First-principles data

amorphous In-Zn oxide (In:Zn = 1:2), In atom (bonded to 5 O; 3.63 Å from the defect) at an O vacancy holding one H (charge +1; as H on metal; the missing O was bonded to 2 In and 2 Zn; nearest metals Zn at 2.0 Å, In at 2.1 Å, Zn at 2.1 Å, In at 2.5 Å and Zn at 2.9 Å) / LAK on r2SCAN geometries (remark: such values missed their lab check, which had only other elements; a learned potential made the glass) / quadrupole coupling constant C_Q of ¹¹⁵In -215 MHz
alpha-Al2O3 [R-3c], Mg on Al's site next to Y on Al's site, charge 0, spin 1/2, about C1 symmetry, nucleus: O with 4 Al at 1.86 to 1.99 Å, 2.55 Å from the atom with the most spin / HSE06 / isotropic part of the ¹⁷O hyperfine tensor -6.50 MHz / anisotropic ¹⁷O hyperfine coupling constant b (A∥ = a + 2b) -8.44 MHz / oxygen-17 quadrupole coupling constant (QCC) 1.90 MHz / asymmetry of the EFG tensor 0.65 / site spin magnetisation (Voronoi-cell integration) 0.046 electrons / l = 0 projected spin population in the atom's PAW sphere 0.001 electrons